Task: estimate the RPBE result for chlorine on Al sites in the RuAl(110) / Ti-terminated TiN(111) coincidence interface (solute coverage 1 atom per 1.64 nm², 13:21 coincidence cell, 11.3° rotation, TiN strained 1.7% and -1.2%) (remark: the same calculation in r2SCAN missed its lab check; an idealized interface, with no sites tried inside the TiN; a lower, rearranged form isn't counted; the conductor would break within itself first).
Answer: Rice-Wang embrittlement energy per solute atom, signed negative for embrittlers and positive for cohesion enhancers, solute ending up on the RuAl fracture surface -2.21 eV

Q: What does GGA-PBEsol give for a Si_Sc substitutional defect at the Σ3 (112)[1-10] symmetric tilt GB in Al3Sc (L1_2) (one impurity atom per 1.64 nm²) (remark: not checked against measurements; the cut leaves faces that lie above the crystal's plain ones)?
A: The change in Griffith work of interfacial separation per solute atom (Rice-Wang, negative if embrittling), solute at the energetically preferred site on either fracture surface is -0.98 eV.

Task: estimate the GGA-PBEsol result for Cl substituting for Sc at the coincidence interface of Al3Sc(111) with N-terminated WC-type TaN(0001) (one solute atom per 0.87 nm², matched at 1:4 surface cells, rotated by 0°, TaN strained by -1.6% and -1.6%) (remark: the same calculation in r2SCAN missed its lab check; an idealized interface, with no sites tried inside the TaN; the conductor would break within itself first; the fracture surfaces are metastable).
Answer: Rice-Wang embrittlement energy per solute atom, signed negative for embrittlers and positive for cohesion enhancers, solute ending up on the Al3Sc fracture surface -1.77 eV

Q: What does RPBE give for N at the coincidence interface of Ru(0001) with N-terminated wurtzite AlN(000-1) (solute coverage 1 atom per 0.76 nm², 4:3 coincidence cell, 30° rotation, AlN strained 0.5% and 0.5%) (remark: the same calculation in r2SCAN missed its lab check; an idealized interface, with no sites tried inside the AlN)?
A: The change in ideal work of separation per segregant atom, Rice-Wang thermodynamic model, segregant on the Ru fracture surface (negative if embrittling) is -2.41 eV.

Q: What does RPBE give for interfacial W at coincident Ru(0001)/TiN(001) (solute coverage 1 atom per 1.01 nm², 16:11 coincidence cell, 4.3° rotation, TiN strained 3.1% and -0.2%) (remark: the same calculation in r2SCAN missed its lab check; an idealized interface, with no sites tried inside the TiN)?
A: The Rice-Wang embrittlement energy per solute atom, signed negative for embrittlers and positive for cohesion enhancers, solute ending up on the TiN fracture surface is 5.45 eV.

Task: estimate the GGA-PBEsol result for B at the Σ11 (113)[1-10] symmetric tilt grain boundary in bcc Mo (one solute atom per 0.99 nm²) (remark: only its sign in r2SCAN was checked against measurements).
Answer: change in Griffith work of interfacial separation per solute atom (Rice-Wang, negative if embrittling), solute at the energetically preferred site on either fracture surface 0.89 eV

Q: What does r²SCAN give for chlorine at the coincidence-lattice interface of molybdenum (110) with the tantalum-terminated (0001) face of WC-type TaN (solute coverage 1 atom per 1.05 nm², 15:14 coincidence cell, 0.4° rotation, TaN strained 1.4% and -0.7%) (remark: this method missed its lab check; an idealized interface, with no sites tried inside the TaN; the host has moments that may be an artifact)?
A: The change in ideal work of separation per segregant atom, Rice-Wang thermodynamic model, segregant on the Mo fracture surface (negative if embrittling) is -5.64 eV and the solute-induced change in work of separation, with the solute on the Mo side after fracture is -0.86 J m-2.

Task: estimate the GGA-PBEsol result for P at the coincidence interface of Rh(111) with N-terminated WC-type TaN(0001) (one solute atom per 1.00 nm², matched at 16:13 surface cells, rotated by 13.9°, TaN strained by 1.5% and 1.5%) (remark: the same calculation in r2SCAN missed its lab check; an idealized interface, with no sites tried inside the TaN; the fracture surfaces are metastable).
Answer: change in ideal work of separation per segregant atom, Rice-Wang thermodynamic model, segregant on the Rh fracture surface (negative if embrittling) -1.11 eV

Task: estimate the RPBE result for F-doped Σ7 (21-30)[0001] symmetric tilt grain boundary of hcp Ru (one impurity atom per 0.61 nm²) (remark: only its sign in r2SCAN was checked against measurements; the host has moments that may be an artifact).
Answer: change in Griffith work of interfacial separation per solute atom (Rice-Wang, negative if embrittling), solute at the energetically preferred site on either fracture surface -3.65 eV

Task: estimate the RPBE result for S substituting for Al at the coincidence interface of RuAl(110) with Ta-terminated WC-type TaN(0001) (one solute atom per 1.51 nm², matched at 6:10 surface cells, rotated by 24.7°, TaN strained by 1.6% and -0.5%) (remark: the same calculation in r2SCAN missed its lab check; an idealized interface, with no sites tried inside the TaN; the conductor would break within itself first).
Answer: Rice-Wang embrittlement energy per solute atom, signed negative for embrittlers and positive for cohesion enhancers, solute ending up on the TaN fracture surface -1.13 eV

Task: estimate the RPBE result for Ti at the Σ3 (112)[1-10] symmetric tilt grain boundary in fcc Rh (one solute atom per 0.71 nm²) (remark: only its sign in r2SCAN was checked against measurements).
Answer: change in Griffith work of interfacial separation per solute atom (Rice-Wang, negative if embrittling), solute at the energetically preferred site on either fracture surface -0.32 eV

Q: What does RPBE give for Al substituting for W at the coincidence interface of tetragonal WSi2(110) with Ti-terminated TiN(111) (solute coverage 1 atom per 0.71 nm², 4:9 coincidence cell, 0.2° rotation, TiN strained 1.2% and 0.4%) (remark: the same calculation in r2SCAN missed its lab check; an idealized interface, with no sites tried inside the TiN; the conductor would break within itself first)?
A: The Rice-Wang embrittlement energy per solute atom, signed negative for embrittlers and positive for cohesion enhancers, solute ending up on the WSi2 fracture surface is -1.05 eV.

Q: What does GGA-PBEsol give for Al substituting for Ni at the Σ11 (113)[1-10] symmetric tilt grain boundary in fluorite NiSi2 (one solute atom per 0.72 nm²) (remark: not checked against measurements)?
A: The change in Griffith work of interfacial separation per solute atom (Rice-Wang, negative if embrittling), solute at the energetically preferred site on either fracture surface is -1.39 eV.

Task: estimate the GGA-PBEsol result for Cl substituting for Si at the tetragonal MoSi2(110)/Ta-terminated WC-type TaN(0001) coincidence interface (solute coverage 1 atom per 0.71 nm², 4:9 coincidence cell, 0.1° rotation, TaN strained 2.8% and 2.5%) (remark: the same calculation in r2SCAN missed its lab check; an idealized interface, with no sites tried inside the TaN; the conductor would break within itself first).
Answer: Rice-Wang embrittlement energy per solute atom, signed negative for embrittlers and positive for cohesion enhancers, solute ending up on the MoSi2 fracture surface -3.02 eV

Task: estimate the r²SCAN+rVV10 result for N solute at the Ir(111)∥BLG coincidence-lattice interface (a single solute atom per 0.83 nm², 13:16 in-plane cell ratio, misoriented by 13.9°, graphene strained -0.5%/-0.5%) (remark: the same calculation in r2SCAN missed its lab check; an idealized interface, with no sites tried inside the graphene).
Answer: change in ideal work of separation per segregant atom, Rice-Wang thermodynamic model, segregant on the Ir fracture surface (negative if embrittling) -0.18 eV and solute-induced change in work of separation, with the solute on the Ir side after fracture -0.03 J m-2

Q: What does GGA-PBEsol give for Cl at the Σ27 (115)[1-10] symmetric tilt grain boundary in fcc Cu (one solute atom per 1.00 nm²) (remark: only its sign in r2SCAN was checked against measurements)?
A: The change in Griffith work of interfacial separation per solute atom (Rice-Wang, negative if embrittling), solute at the energetically preferred site on either fracture surface is -3.45 eV.